[HISS] NiBi2F8, Sn substituting for Bi in a sheet, 1 in 6 (remark: not the ground state; doubtful): EA = 4.94 eV
[DFT-PBEsol] MgCu2SiSe3Te (Cm), (0 1 0) slab, 8.2 Å thick film: EA = 3.94 eV
[HISS] Na3LaCl6 (R-3), (11-20) surface, 3.5 Å film: EA = 2.30 eV
[DFT-PBEsol] Si (P21/m), (010) surface, 7.7 Å film, hydrogen-capped: EA = 3.17 eV
[hybrid DFT (HSE06)] CoPS (P21/c), (0 1 0) slab, 8.0 Å thick film: EA = 4.59 eV
[DFT (LDA)] CaCu2GeSe4 (I-42m), (1 0 0) slab, 15.2 Å thick film: EA = 4.37 eV
[DFT-PBEsol] BeZnSn2As4 (I-4), (1 0 0) slab, 5.7 Å thick film: EA = 4.13 eV
[WC] Mg2NF (I41/amd), (001) surface, 10.0 Å film: EA = 2.16 eV
[DFT-PBEsol] CsBi2F7, thin (100)-oriented layer, thickness t ≈ 7 Å (ordered-cell indices): EA = 2.82 eV
[hybrid DFT (HSE06)] RbTlS (C2/m), (1 1 0) slab, 12.6 Å thick film: EA = 2.00 eV
[hybrid DFT (HSE06)] GdSeO3Cl (Pnma), (010) surface, 3.5 Å film: EA = 1.93 eV
[DFT-PBEsol] La2FeSnO6 (R-3), (11-20) slab, 5.8 Å thick film (remark: not the ground state): EA = 4.20 eV
[HSE12] Al2BAs3 (Imm2), (0 1 0) slab, 17.1 Å thick film: EA = 3.78 eV
[hybrid DFT (HSE06)] AuSnInSe3 (Cmcm), (0 1 0) slab, 13.9 Å thick film: EA = 3.77 eV
[DFT (r2SCAN)] half-Heusler TiNiGe (F-43m), (110) surface, 11.9 Å film: EA = 3.99 eV
[DFT (r2SCAN)] W4MoS6Te4, phosphorus replacing sulfur (site 2 of 6) in a sheet, site fraction 1/18 (remark: doubtful): EA = 4.76 eV